Simulation summary

[HISS+SOC] Ca3InN3 (P63/m): calculated bandgap energy = 2.01 eV
[HISS] NbVO5(010) slab (P21/m), thickness t = 5.5 Å: calculated bandgap energy = 4.58 eV
[r2SCAN] CuAgCdGeSe2Te2 (P1) (remark: doubtful: the gap is so narrow that the bands may be crossed or inverted): calculated bandgap energy = 0.13 eV
[HSE06+D3] Bi2STeI2 (Pm), nanosheet, 1-layer slab: calculated bandgap energy = 2.04 eV
[LDA] ordered In0.6Ga0.4P0.4Sb0.6 (R3m): calculated bandgap energy = 0.00 eV
[LDA] KRbCdSiS4 (I222): calculated bandgap energy = 2.66 eV
[LDA] Li2HfCl6 (R-3), nanosheet, 2-layer stack: calculated bandgap energy = 4.00 eV
[HSEsol] Zr4NbC4, (001) film, about 9 Å thick (on the ordered crystal's own axes): calculated bandgap energy = 0.00 eV
[HSEsol] Y6AlSb2(10-10) slab (P-62m), thickness t = 7.1 Å: calculated bandgap energy = 0.00 eV
[MS0] LaYMo2O8 (I-4m2) (remark: doubtful: so small a gap may close between the k-points): calculated bandgap energy = 0.06 eV
[HSE06] BaSr2In3, (101)-oriented film, film thickness ~8 Å, {310}-oriented with respect to the parent cubic axes, Tl in place of the outermost In: calculated bandgap energy = 0.00 eV
[HSE06] InAl2NP2 (I-4m2), (100) surface, 7.5 Å film: calculated bandgap energy = 1.35 eV
[HSE06] Nb5W4Al(101) slab (P4/mmm), thickness t = 6.4 Å: calculated bandgap energy = 0.00 eV
[PBEsol] MgZr3 (Fmmm): calculated bandgap energy = 0.00 eV
[HISS] AgInSe2 (Pna21): calculated bandgap energy = 1.47 eV; vs experiment: AgInSe2 (I-42d): band gap = 1.18 eV
[PBEsol] Cs2Se(010) slab (Fdd2), thickness t = 14.4 Å: calculated bandgap energy = 1.67 eV
[MVS] Mg4Ag5Sn(110) slab (P4/mmm), thickness t = 4.8 Å: calculated bandgap energy = 0.00 eV
[r2SCAN+rVV10] Sc3FeC4 (Immm): calculated bandgap energy = 0.00 eV; vs experiment: band gap = 0 eV (a metal, no gap)
[HSE06] YbNi2P2(100) slab (I4/mmm), thickness t = 5.8 Å: calculated bandgap energy = 0.00 eV
[HSE06] Ag3Zn3Al2 (C2/m): calculated bandgap energy = 0.00 eV
[TM] YAuSi(10-10) slab (P-62m), thickness t = 12.0 Å: calculated bandgap energy = 0.00 eV
[HSE06] TiV2C2(11-20) slab (R-3m), thickness t = 8.8 Å: calculated bandgap energy = 0.00 eV
[PBEsol] PtNiCu3 (Imm2), (110) surface, 6.3 Å film: calculated bandgap energy = 0.00 eV
[HSE06] W2PtPd3(110) slab (Pmm2), thickness t = 9.0 Å: calculated bandgap energy = 0.00 eV
[HSE06] Sr2Cu (I4/mcm): calculated bandgap energy = 0.00 eV
[HSE03] Fe2Co2Al7(010) slab (C2/m), thickness t = 7.4 Å: calculated bandgap energy = 0.00 eV
[HSEsol] Mo4Rh5Zn(110) slab (P4/mmm), thickness t = 5.8 Å: calculated bandgap energy = 0.00 eV
[HSE06+D3] ScSbSe3 (P21/m): calculated bandgap energy = 1.15 eV
[PBE0] ordered In0.2Ga0.2Al0.6As0.6Sb0.4 (C222): calculated bandgap energy = 2.00 eV
[HISS] AuSn(100) slab (Pnma), thickness t = 17.3 Å: calculated bandgap energy = 0.00 eV; vs experiment: bulk AuSn (B8_1, P63/mmc): band gap = 0 eV (a metal, no gap)
[PBEsol] ordered Mg0.2Zn0.8Se0.8Te0.2 (C2) (remark: doubtful: it relaxed to a cell whose proportions differ from the given one's by over 8%): calculated bandgap energy = 1.14 eV
[OFR2] Cs8Rb2KNaAs4 (Imm2) (remark: doubtful: the gap is so narrow that the bands may be crossed or inverted): calculated bandgap energy = 0.14 eV